Calculated properties

BaZn$_3$V$_2$O$_8$(OH)$_2$ (R-3m) / r²SCAN shifted to the HSE06 gap / long-wavelength limit of the optical refractive index n$_∞$ 1.95 / electronic dielectric constant 3.79 / real refractive index (589 nm) 1.99 / optical anisotropy Δn in the long-wavelength limit 0.050 / Δn at 589 nm 0.050 / Abbe value 31
La$_2$PtSn$_3$ (Pmm2) / r2SCAN meta-GGA / plasma frequency ω$_p$ 2.65 eV / root mean square (RMS) electron velocity on the Fermi surface 4.05 ×10⁵ m/s / ρ$_0$ × λ 31.5 ×10⁻¹⁶ Ω m² / smallest intraband plasma frequency 2.24 eV / largest principal value of ω$_p$ 2.95 eV / ρλ along the most favorable axis 26.0 ×10⁻¹⁶ Ω m²
Cs2RbPdO2 (Pnnm) / r²SCAN+rVV10 / hole effective mass along the a axis 4.9 m0 / m$_h$* along c 6.2 m0 / m$_h$* along b 19 m0
C$_8$H$_{24}$F$_6$N$_2$Tc (R-3) / r²SCAN+rVV10 / μ_0M_s 0.10 T
CsCrH$_3$ (P6$_3$/mmc) / r2SCAN meta-GGA / nearest-neighbour Cr–H distance 1.88 Å / nearest-neighbour Cs–H distance 3.20 Å
Mg$_2$Mn$_3$O$_8$ (C2/m) / r²SCAN+U shifted to the HSE06 gap / index of refraction at 589 nm approximately perpendicular to the bc-plane 2.24 / refractive index at 589 nm at 3° to the c axis 2.40 / refractive index for 589 nm light polarised parallel to the b-axis 2.42
K$_3$Tm$_2$BiTe$_6$ (C2/m) / HSE06 hybrid DFT (remark: 4f levels left out) / calculated bandgap 2.75 eV
Ti$_2$TaO$_6$ (C2/m) / r²SCAN+U / electron effective mass for density of states calculations 2.4 m0 / effective density of states in the conduction band at 300 K 9e+19 per cm³ / E(next same-spin CB) − E(lowest CB) 0.27 eV / effective mass of holes 4.5 m0 / m$_{dh}$* 7.8 m0 / effective density of states at the valence band edge at 300 K 5.5e+20 per cm³